Calculated properties

DFT (PBEsol) predicts that the Ba2MgSn6 (10-10) surface in P-3m1 (18.0 Å thick) has a vacuum work function of 2.96 eV.
DD-r2SCANH gives nitrogen on the oxygen site (site 5 of 8) in Mg2Sc3GaO8 in Cm (1/16 substitution) a theoretical E_LUMO − E_HOMO of 3.877 eV, a net spin magnetic moment per cell of 1 Bohr magnetons and a highest spin magnetic moment among all atomic sites of 0.728 Bohr magnetons.
HSE06 hybrid DFT gives the BaIr2Sn2 (101) surface in I4/mmm (12.5 Å thick) a theoretical band gap E_g of 0.00 eV.
r2SCAN meta-GGA gives the TaRh2 (001) surface in Pnma (8.2 Å thick) a vacuum work function of 4.20 eV.
mBEEF gives the Sr3AsSb (100) surface in Pmmn (9.5 Å thick) (remark: doubtful: it includes the strain energy of another functional's geometry) a specific surface energy of 0.77 J/m2.
HSE06 hybrid DFT gives a neutral zinc vacancy (6-fold site) in LaAu9Zn3 in P-1 (26-atom supercell, elemental reference states) (remark: doubtful: it includes the strain energy of another functional's geometry) a formation energy E_f of 0.94 eV.
rVV10 predicts that selenium on the sulfur site (4-fold site) in BiSbOS2 in Cmme (1/12 substitution) has a theoretical largest eigenvalue gap in the neighborhood of the Fermi level of 0.313 eV and a theoretical E_LUMO − E_HOMO of 0.313 eV.
TASK predicts that a neutral tellurium antisite on the selenium site in a sheet of Pt3TeS4Se (supercell size: 36 atoms) (remark: doubtful) has an electron affinity of 3.56 eV.
evGW@r2SCAN predicts that TeO2 in Pmc21 has a median photon energy hν for optical transitions of 8.364 eV.
DFT (PBEsol) gives Pt2AgCuAl4 in Pmm2 a theoretical band gap E_g of 0.00 eV.
r2SCAN meta-GGA predicts that scandium on the tantalum site in HfTiTa2Ge2 in I4mm (1/10 substitution) has an average DOS within approximately ±0.4 eV of the Fermi level of 0.543 states/eV per atom.
BEEF-vdW predicts that the CaBiS2Cl (100) surface in C2/m (19.7 Å thick) has an electron affinity of 4.31 eV.
DFT (PBEsol) predicts that Rh3Ni7 in C2/m has a net magnetization of 0.64 μ_B/atom.
r2SCAN+rVV10 predicts that Ca3NiIn3Ge2 in P-62m has an average DOS within approximately ±0.2 eV of the Fermi level of 0.257 states/eV per atom.
r2SCAN+rVV10+SOC predicts that Hf substituting for Zr in Zr3FeAl3Si2 in P-62m (11.1% Hf) has an average DOS within approximately ±0.4 eV of the Fermi level of 0.583 states/eV per atom.
PET-OMat-S (machine-learned potential) gives MnHfSb2 in P-3m1 a G_H of 40.23 GPa, a VRH Young's modulus of 103.0 GPa, a c11 of 111.1 GPa, a c12 of 50.52 GPa, a c13 of 68.39 GPa and a c33 of 106.0 GPa.
optB88-vdW predicts that gallium on the tin site in LaIr2SnSb in Cmme (1/6 substitution) has an average DOS within approximately ±0.4 eV of the Fermi level of 0.624 states/eV per atom.
r2SCAN+SOC gives tantalum at a substitutional site in hcp metallic silver in P63/mmc (1/36 substitution) (remark: doubtful: it includes the strain energy of another functional's geometry) an energy of substitution of 2.34 eV.
r2SCAN meta-GGA predicts that La4RhO7 in C2/m has an average DOS within approximately ±0.4 eV of the Fermi level of 0.291 states/eV per atom.
r2SCAN+rVV10 gives Ba2MnSi3 in Fmmm a net magnetization of 0.69 μ_B/atom.
HSEsol predicts that a 2D slab of CuAsF5 in C2/c (1 monolayer) (remark: not the ground state) has an ionization energy of 9.52 eV.
DFT (PBEsol) gives the NiCu2Al (100) surface in I-4m2 (7.2 Å thick) a specific surface energy of 1.98 J/m2.
HSE06 hybrid DFT predicts that barium on the yttrium site in hexagonal YH3O3 (1/4 substitution) (remark: doubtful: the moment doesn't fit the electron count, so bands are partly filled on this k-mesh) has a theoretical largest eigenvalue gap in the neighborhood of the Fermi level of 4.945 eV, a theoretical E_LUMO − E_HOMO of 0.000 eV, a net spin magnetic moment per cell of 0.750 Bohr magnetons and a highest spin magnetic moment among all atomic sites of 0.045 Bohr magnetons.
r2SCAN+rVV10 predicts that Rb3CrH6 in Fm-3m has a theoretical band gap E_g of 2.90 eV.
PET-OMat-S (machine-learned potential) gives SrCo2Sb2 in I4/mmm a formation energy per atom of -0.35 eV per atom.
LDA (VWN) gives Ba3Sr3S2Te2Se2 in P2/m an average electron effective mass of 0.39 mₑ.
HISS gives CuTi2Te4 in I41/amd (remark: doubtful: the run may have ended in a false, metastable or unconverged electronic or spin state) a highest spin magnetic moment among all atomic sites of 0.977 Bohr magnetons.
r2SCAN meta-GGA predicts that the Sn2NiF6 (10-10) surface in P-3 (10.1 Å thick) has a net magnetization of 0.22 μ_B/atom.
MACE-MPA-0 (machine-learned potential) gives PdNiCuIn2 in P3m1 a c44 of 28.83 GPa, a Hill-averaged Poisson ratio of 0.338, a polycrystalline P-wave velocity of 4.046 km/s, a transverse sound velocity v_t of the polycrystalline aggregate of 2.000 km/s and a Debye temperature (elastic) of 257.4 K.
r2SCAN meta-GGA predicts that the rock-salt lead polonide (110) surface (7.0 Å thick) has a vacuum work function of 4.47 eV.
HSE06 hybrid DFT gives the Fr2Se (110) surface in Fm-3m (14.9 Å thick) an average distance from each atom to its closest neighbor of 3.656 Å, a film thickness t from the outermost nuclear positions of 12.23 Å and a shortest interatomic contact of 3.594 Å.
r2SCAN+D4 gives a neutral indium antisite on the zinc site (5-fold site) in Ba2AgZn3In4 in P-4m2 (supercell size: 30 atoms) an average DOS within approximately ±0.4 eV of the Fermi level of 0.479 states/eV per atom.